{"compound": "RuCo2AlC", "space_group": "P4/mmm", "method": "PBEsol", "compression modulus [GPa]": 258}
{"compound": "CO₂", "space_group": "P4₂/mnm, No. 136", "system": "pressure: 4 GPa", "measured": "CO2 (cubic) at ambient pressure: refractive index 1.4 (at 589 nm, solid CO2)", "method": "LAK", "strong optical absorption onset E_onset at 10 μm⁻¹ [eV]": 8.528, "R at 589 nm [%]": 5.495, "index of refraction at 589 nm": 1.612, "589 nm extinction coefficient": 0.000, "index of refraction at 193 nm": 1.838, "193 nm extinction coefficient": 0.000}